DFT results

tetragonal Ca<sub>2</sub>Cu<sub>4</sub>Zn<sub>3</sub>Ga (space group #115); r2SCAN meta-GGA; small-sphere absorption in water over the 400–700 nm range: 25 μm²/μm³; small-sphere absorption in water over the 700–1350 nm range: 2.3 μm²/μm³
triclinic BaCoRhO<sub>6</sub> (space group #1); r2SCAN+U; effective electron mass at 8° to the ab-plane normal: 2.7 m₀; effective mass of electrons at an angle of 8° to the crystallographic a axis: 8.7 m₀
orthorhombic TaI<sub>2</sub>Br<sub>2</sub> (space group #71); r2SCAN+rVV10 shifted to the HSE06 gap; refractive index n along [100] at λ = 589 nm: 2.91; refractive index along the b axis at 589 nm: 2.82; refractive index at 589 nm for light polarized along c: 2.60
monoclinic C<sub>3</sub>H<sub>14</sub>N<sub>2</sub>O<sub>11</sub>S<sub>2</sub>U (space group #13); r2SCAN+rVV10; E(VB) − E(VB−1): 0.00 eV
CrB-type ThIr; r2SCAN meta-GGA; interband contribution to ε<sub>2</sub> at 0.5 eV: 37; interband contribution to ε<sub>2</sub> at 0.75 eV: 21; interband contribution to ε<sub>2</sub> at 1 eV: 13; interband contribution to ε<sub>2</sub> at 1.25 eV: 12; interband contribution to ε<sub>2</sub> at 1.5 eV: 22; interband contribution to ε<sub>2</sub> at 2 eV: 26
monoclinic IrVO<sub>5</sub> (space group #15); r2SCAN meta-GGA; net magnetization: 0.00 Bohr magnetons per atom
monoclinic ordered Ta<sub>0.5</sub>Nb<sub>2.5</sub>C<sub>2</sub> (space group #12); r2SCAN meta-GGA; bulk modulus K: 251 GPa
monoclinic Ca<sub>2</sub>HfTiO<sub>6</sub> (space group #14); r2SCAN meta-GGA; bulk modulus K: 180 GPa
tetragonal Ni<sub>5</sub>AsSe<sub>2</sub> (space group #139); r2SCAN+rVV10; ΔH<sub>f</sub>: -0.26 eV/atom
rhombohedral RaTa<sub>2</sub>V<sub>2</sub>O<sub>11</sub> (space group #166); r2SCAN meta-GGA; ab-plane effective electron mass: 0.92 m₀; electron effective mass along the c axis: 2.6 m₀
rhombohedral KBiZn<sub>2</sub>Cl<sub>8</sub> (space group #148); r2SCAN with spin–orbit coupling; valence-band spin splitting Δ<sub>v</sub>: 0.00 meV; linear-in-k valence-band spin-splitting parameter: 0.00 eV Å; magnitude of the conduction-band spin splitting: 0.00 meV; CB spin-splitting coefficient α: 0.00 eV Å
monoclinic C<sub>11</sub>H<sub>12</sub>N<sub>6</sub>O<sub>3</sub> (space group #9); HSE06 hybrid DFT; computed minimum vertical gap between the valence and conduction bands: 4.18 eV; computed band gap with SOC: 4.15 eV